Calculated properties

Crystal & Symmetry & Case & Theory & Average outward movement of the atoms coordinating the defect site [Å] & Maximum host-atom displacement [Å] \\
\hline
Mg₂Co₃CuO₈ & R3m & neutral antisite Cu on the Mg sublattice (Cu_Mg) (4-fold site), supercell of 28 atoms & r2SCAN & 0.000 & 0.025 \\
HfZr4Se7Te3 & P3m1 & neutral Se vacancy (site 2 of 7), 45-atom cell & r²SCAN+D3(BJ) & 0.366 & 0.390 \\
Ca4Mg & Cc & neutral Mg vacancy, 30-atom cell & r2SCAN & -0.085 & 0.332 \\
Mo₂Ir₅Pt & Amm2 & neutral antisite Pt on the Ir sublattice (Pt_Ir) (site 3 of 3), supercell of 32 atoms & r2SCAN & 0.018 & 0.026 \\
Cr₃N₂ & R3̄c & neutral vacancy on the N sublattice (V_N), supercell of 40 atoms & PBEsol & -0.056 & 0.086 \\
Zn₇S₄Te₃ & R3m & neutral vacancy on the Zn sublattice (V_Zn) (site 3 of 7), supercell of 42 atoms & r2SCAN & 0.099 & 0.164 \\
MgCd₃Te₄ & Pm & neutral vacancy on the Cd sublattice (V_Cd) (site 3 of 3), supercell of 32 atoms & r2SCAN & -0.196 & 0.240 \\
Cs₂NaWF₆ & Fm3̄m & neutral vacancy on the Cs sublattice (V_Cs), supercell of 30 atoms & r2SCAN & 0.042 & 0.133 \\
Nb₂Co₃Cu & R3̄m & neutral antisite Cu on the Co sublattice (Cu_Co), supercell of 24 atoms & r2SCAN & 0.007 & 0.047 \\
Hg₃As₂Cl₂ & P1̄ & neutral vacancy on the As sublattice (V_As), supercell of 35 atoms & r²SCAN+D3(BJ) & -0.368 & 2.207 \\
SnGeSe2 & Cm & neutral Se vacancy (site 3 of 8), 48-atom cell & PBEsol & -0.083 & 0.316 \\
NbRh7 & Fm-3m & neutral Nb vacancy, 32-atom cell & r2SCAN & -0.015 & 0.015 \\
Ti₅Al₁₁ & P4mm & neutral vacancy on the Ti sublattice (V_Ti) (site 4 of 5), supercell of 32 atoms & r2SCAN & -0.021 & 0.055 \\
Pd₃NiSe₆ & R3 & neutral vacancy on the Pd sublattice (V_Pd) (site 3 of 3), supercell of 30 atoms & r2SCAN & -0.096 & 0.252 \\
LaCu2GaSn & P4/nmm & neutral Cu-on-La antisite, 30-atom cell & r2SCAN & -0.006 & 0.362 \\
Ca2IrSi & R3m & neutral Ca vacancy (site 2 of 2), 28-atom cell & r2SCAN & -0.019 & 0.099 \\
Sc₃TiN₄ & Cmmm & neutral antisite Ti on the Sc sublattice (Ti_Sc) (site 1 of 2), supercell of 32 atoms & r2SCAN & -0.054 & 0.057 \\
Rh5CuAl4 & P4/mmm & neutral Cu-on-Rh antisite (next to 4 Al and 4 Cu), 40-atom cell & r2SCAN & -0.013 & 0.068 \\
Ca₂HfZrSb₄ & P2/m & neutral antisite Hf on the Ca sublattice (Hf_Ca) (site 1 of 2), supercell of 32 atoms & r2SCAN & -0.138 & 0.148 \\
ScV₂Ga₄ & I4/mmm & neutral antisite Ga on the Sc sublattice (Ga_Sc), supercell of 28 atoms & r2SCAN & -0.068 & 0.068 \\
AlNbO4 & F-43m & neutral Al-on-Nb antisite, 24-atom cell & r2SCAN & -0.085 & 0.085 \\
Ga₈P₃As₅ & R3m & neutral vacancy on the P sublattice (V_P) (site 2 of 3), supercell of 48 atoms & r2SCAN & -0.162 & 0.656 \\
W₆PCl₁₇ & Imm2 & neutral vacancy on the W sublattice (V_W) (8-fold site), supercell of 24 atoms & r²SCAN+D3(BJ) & 0.052 & 0.616 \\
Fr2HCl & R-3m & neutral Cl vacancy, 28-atom cell & r2SCAN & 0.019 & 0.022 \\